DFT results

[r²SCAN] ScYN2 in Pmmm: bulk modulus B = 187 GPa
[PET-OMAD-S (machine-learned potential)] In2SnTe4S in P1: bulk modulus B = 15 GPa
[GGA-PBEsol] MnTl12 in Im-3: bulk modulus B = 37 GPa
[PET-OMat-S (machine-learned potential)] HfTaNb2N4 in P4mm: bulk modulus B = 288 GPa